Simulation summary

## InAlBAs3 (Cm)
r2SCAN+D3(BJ)-ATM results
remark: doubtful: it includes the strain energy of another functional's geometry
E_form: -0.20 eV atom⁻¹

## ZrNb2Si2 (P4/mbm)
PET-OMAD-S (machine-learned potential) results
E_form: -0.79 eV atom⁻¹

## Sc3Al2AgSe8 (R3m)
HSE06 results
E_form: -1.39 eV atom⁻¹

## Ti2Au4Ni2B (I4/mmm)
LDA results
remark: doubtful: it includes the strain energy of another functional's geometry
E_form: -0.04 eV atom⁻¹

## SrZnPt2Sn (I-4m2)
HSE06 results
remark: doubtful: it includes the strain energy of another functional's geometry
E_form: -0.79 eV atom⁻¹

## BeHgS2 (R3m)
r²SCAN results
E_form: -0.56 eV atom⁻¹

## Hf2V2CN3 (Pmm2)
PET-OMat-S (machine-learned potential) results
E_form: -1.19 eV atom⁻¹

## PtPdZn (I4mm)
PET-OMat-S (machine-learned potential) results
E_form: -0.42 eV atom⁻¹

## SiGe5 (Imm2)
WC results
E_form: 0.01 eV atom⁻¹

## ordered Ga0.25Al0.75As0.25Sb0.75 (R3m)
PET-OMat-S+D3(BJ) (machine-learned potential) results
E_form: -0.13 eV atom⁻¹

## CaInBr3 (Cmcm)
MACE-MPA-0 (machine-learned potential) results
E_form: -1.66 eV atom⁻¹

## V4NbGe4 (I4/m)
PBEsol results
E_form: 0.01 eV atom⁻¹